[SevenNet-l3i5 (machine-learned potential)] HfZr2C3 (space group P3m1, trigonal), (0001) plane strained biaxially by +0.8% (remark: without LO-TO splitting): highest Γ-point phonon frequency = 569 cm-1
[HSEsol+SOC] Pb3CdS4 (space group R-3m, rhombohedral): theoretical E_gap = 0.67 eV